DFT results

(001) baddeleyite-type NbNO surface (No. 14), film 5.1 angstroms in thickness by GGA-PBE -> surface energy per unit area 1.10 J m⁻²
yttrium scandium indium nitride (Y<sub>2</sub>ScInN<sub>4</sub>) (No. 160), (11-20)-oriented surface, film 8.4 angstroms in thickness by GGA-PBEsol -> surface energy per unit area 2.23 J m⁻²